We ran HSE06@PBE on the indium gallium phosphide InGa2P3 (Cmc2_1, #36) (+2% uniaxial deformation along [100]) and found that its theoretical direct band gap is 1.734 eV.